{"formula": "tetragonal Ag₄SnSe₅", "sg": "I4/m", "xc": "HISS", "density of states within about 0.2 eV of the Fermi level [states/eV per atom]": 0.266}
{"formula": "tetragonal CsMgTlF₄", "sg": "I4mm", "case": "neutral Tl-on-Cs antisite, calculated in a cell of 35 atoms", "xc": "DD-RSH-CAM", "calculated widest gap near the Fermi level [eV]": 7.160, "calculated gap between filled and empty levels [eV]": 7.160}
{"formula": "hexagonal K₆MnTe₄", "sg": "P6₃mc", "case": "neutral vacant Te site (7-fold site), calculated in a cell of 44 atoms", "xc": "r2SCAN+rVV10", "net spin moment of the cell [μB]": 20, "largest spin moment on one atom [μB]": 4.731}
{"formula": "tetragonal Hf₂TaIr", "sg": "P4/mmm", "case": "neutral Ta-on-Ir antisite, calculated in a cell of 32 atoms", "xc": "PBEsol", "density of states within about 0.4 eV of the Fermi level [states/eV per atom]": 0.924}
{"formula": "tetragonal HfFeNiSi₂", "sg": "I4̄m2", "case": "(100) slab, 7.4 Å slab", "xc": "r²SCAN", "remark": "doubtful", "work function [eV]": 4.71}
{"formula": "orthorhombic Ga₂STe₂", "sg": "Imm2", "case": "(100) slab, 6.2 Å slab", "xc": "LDA", "remark": "doubtful: it includes the strain energy of another functional's geometry", "surface energy [J/m²]": 0.48}
{"formula": "Zr4BN2", "sg": "Cmcm", "case": "O substituting for N, 1 in 12", "xc": "r²SCAN", "density of states within about 0.4 eV of the Fermi level [states/eV per atom]": 0.380}
{"formula": "rhombohedral Ti₃CrCN₃", "sg": "R3m", "case": "neutral N-on-C antisite, calculated in a cell of 32 atoms", "xc": "BEEF-vdW", "density of states within about 0.4 eV of the Fermi level [states/eV per atom]": 0.364, "spin polarisation near the Fermi level [%]": -7.68, "net spin moment of the cell [μB]": 8.635, "largest spin moment on one atom [μB]": 2.273}
{"formula": "DyTi2In4", "sg": "I4/mmm", "xc": "PBEsol", "net moment [μB per atom]": 0.66}
{"formula": "orthorhombic BaSr₂Pd₂", "sg": "Cmc2₁", "case": "(110) slab, 13.2 Å slab", "xc": "HSE06", "remark": "doubtful: it includes the strain energy of another functional's geometry", "surface energy [J/m²]": 0.57}
{"formula": "monoclinic Tl₂HgBr₄", "sg": "C2/m", "case": "(110) slab, 8.4 Å slab", "xc": "HSEsol", "electron affinity [eV]": 3.18}
{"formula": "hexagonal Hf₃Ti₇Ga₃Sb₃", "sg": "P6̄2m", "case": "neutral interstitial Sb, 32-atom cell, μi = μi(pure element)", "xc": "PBEsol", "defect formation energy [eV]": 0.01}
{"formula": "SrCuGaSi2", "sg": "I-4m2", "case": "(100) surface, 4.3 Å film", "xc": "r²SCAN", "surface energy [J/m²]": 0.90}
{"formula": "monoclinic CuSbS₂", "sg": "C2/c", "xc": "LDA", "density of states within about 0.2 eV of the Fermi level [states/eV per atom]": 0.211}
{"formula": "PtNi2Cu3", "sg": "P3m1", "xc": "PBEsol", "energy of formation [eV per atom]": 0.02}
{"formula": "monoclinic Ca₂Pd₂Ag", "sg": "C2/m", "case": "Cd-for-Ag substitution, 1 out of 6", "xc": "vdW-DF2", "density of states within about 0.4 eV of the Fermi level [states/eV per atom]": 0.364}